Simulation summary

Formula  Case  Theory  Remark  Site spin magnetisation (Voronoi-cell integration) [electrons]
diamond cubic Si  Fe on a lattice site (Fe_Si), charge -1, spin 5/2, about Td symmetry, nucleus: Si with 3 Si at 2.34 Å and 1 Fe at 2.39 Å, 2.39 Å from the atom with the most spin, mean of 4 alike  PBEsol on HSE06 geometries  not a gapped ground state in this method  0.149